{"formula": "wurtzite GaN", "sg": "P63mc", "case": "Mn on Ga's site next to P on N's site, charge 0, spin 2, about C3v symmetry, nucleus: Ga with 4 N at 1.93 to 1.98 Å, 2.86 Å from the atom with the most spin, mean of 3 alike", "xc": "HSE06", "remark": "the sign means little, as η is near 1", "e²qQ/h for ⁶⁹Ga [MHz]": 8.37, "ηQ": 0.94}
{"formula": "monoclinic Ga2O3", "case": "Zn–H defect pair (Zn_Ga–H_i), charge +1, spin 1/2, on the Ga site with 4 O at a mean 1.84 Å, about C1 symmetry, nucleus: Ga with 6 O at 1.92 to 2.06 Å, 2.04 Å from the atom with the most spin", "xc": "PBEsol on HSE06 geometries", "remark": "the sign means little, as η is near 1", "e²qQ/h for ⁶⁹Ga [MHz]": 10.5}